Calculated properties

Task: estimate the DFT (PBEsol) result for a (001) slab of Au5Cu4 (No. 139) (3.6-Å-thick slab) (remark: doubtful).
Answer: density of states within about 0.2 eV of the Fermi energy 0.421 states/eV per atom

Q: What does DFT (r2SCAN) give for a (100) slab of HfPtNiZn (No. 119) (4.0-Å-thick slab)?
A: The density of states within about 0.2 eV of the Fermi energy is 0.407 states/eV per atom.

Q: What does DFT (r2SCAN) give for the (110) surface of CaY2Cu (P4/mmm) (12.4 Å film)?
A: The density of states within about 0.2 eV of the Fermi energy is 0.906 states/eV per atom.

Q: What does DFT (r2SCAN) give for UIr2Ge2 (No. 129) (remark: not the ground state)?
A: The density of states within about 0.2 eV of the Fermi energy is 0.818 states/eV per atom, the near-EF spin polarization is 53.65 % and the maximum local spin moment is 2.330 μB.